First-principles data

Q: What does DFT-PBEsol give for CaAl2Si2-type BaCd2As2?
A: The polycrystalline shear modulus in the Voigt-Reuss-Hill approximation is 28.34 GPa, the Hill Young's modulus EH is 71.86 GPa, the elastic constant C11 is 99.14 GPa, the elastic constant C12 is 31.06 GPa and the elastic constant C13 is 29.88 GPa.